First-principles data

## gaseous H2NCH2CH2NH2, name: ethylenediamine
ωB97X-D3(BJ) results
lowest sum of Hirshfeld atomic charges over one NH$_{2}$ group: -0.04 e
highest sum of Hirshfeld atomic charges within one NH$_{2}$ group: -0.01 e
lowest sum of Hirshfeld atomic charges over one CH$_{2}$ group: 0.02 e
highest sum of Hirshfeld atomic charges within one CH$_{2}$ group: 0.04 e